Computed values

Task: estimate the DFT-PBEsol result for AuIn4Ni2 in #166.
Answer: volume 19 Å³ per atom

Q: What does RPA@r2SCAN give for CO2 in P42/mnm?
A: The energy of formation is -1.4 eV per atom.

Q: What does MACE-MPA-0 (machine-learned potential) give for AlMo5W4 in #123?
A: The bulk modulus is 272 GPa.

Task: estimate the DFT-PBEsol result for CuHf2InO6 in #146.
Answer: mean electron mass 0.47 electron masses

Q: What does GW (G0W0@HSE06) give for Br6Cs2KY in #225?
A: The computed band gap is 7.0 eV.

Q: What does hybrid DFT (HSE06) give for CdCs2Si in #63 (fixed Cs2ZnSi cell) (remark: doubtful)?
A: The mean electron mass is 0.36 electron masses.

Q: What does DFT-PBEsol give for Zn3HfSnO7 in I4mm?
A: The energy of formation is -1.5 eV per atom.

Task: estimate the PBEsol+D3 result for cubic KCdF3 in Pm-3m.
Answer: computed band gap 3.0 eV

Task: estimate the HSE06+D3 result for H4Si in #15.
Answer: computed smallest direct gap 7.987 eV and median energy of the optical transitions 10.05 eV

Q: What does PET-OMat-S (machine-learned potential) give for CoHf2In in #123?
A: The elastic constant C44 is 22.89 GPa, the Poisson's ratio (Hill average) is 0.383, the longitudinal speed of sound in a polycrystal is 3.545 km/s, the transverse speed of sound in a polycrystal is 1.546 km/s and the elastic Debye temperature is 195.6 K.

Task: estimate the PET-MAD-S 1.6 (machine-learned potential) result for F6Na2Pt in #164 (remark: without LO-TO splitting).
Answer: top optical phonon 594 cm⁻¹

Task: estimate the TASK result for HfMoSe6Zr in #146.
Answer: computed band gap 0.0 eV

Task: estimate the DFT (r2SCAN) result for CdCu2O4Zn in #65.
Answer: energy of formation -0.9 eV per atom

Task: estimate the PET-OMat-S+D3(BJ) (machine-learned potential) result for Bi2SSe2 in #12 (at a pressure of 0.5 GPa).
Answer: volume 28 Å³ per atom

Task: estimate the DFT (LDA) result for Au2CTi2 in #166.
Answer: volume 14 Å³ per atom

Task: estimate the PET-OMat-S (machine-learned potential) result for AlS3Y4 in #139 (remark: without LO-TO splitting).
Answer: top optical phonon 327 cm⁻¹